A Zr atom (bonded to 7 O at 2.08 to 2.60 Å; 3.4 Å from the defect's centre; 2.9 Å into the orthorhombic Hf0.5Zr0.5O2 from the electrode's outer plane that the polarization points towards) at H on O's site (1.1 Å outside the electrode's outer plane that the polarization points towards) in a stack of orthorhombic Hf0.5Zr0.5O2 between W(001) electrodes with 6.0 more O per nm² was studied in r2SCAN ΔSCF (remark: atoms' shifts narrowly missed their lab check; one small model of the interface; the stack has a lower, rebuilt form; includes a wider rearrangement of the stack; without the defect, a final state screened by an electron from the metal, up to 1 eV under the poorly screened one; a final state screened by an electron from the metal, up to 1 eV under the poorly screened one), where its XPS binding-energy shift of Zr 3d from the same atom's defect-free value equals 0.18 eV.
the reactant complex of the gas-phase ligand exchange Cu(iPr-amd) + Al(CH3)2Cl → CuCl + Al(iPr-amd)(CH3)2 (singlet; iPr-amd: N,N'-diisopropylacetamidinate) was studied in PBE0-D3(BJ)//ωB97X-D3(BJ) (remark: not checked against measurements), where its H(298 K) − ΣH(free reactants, 298 K) equals -240.6 kJ mol⁻¹.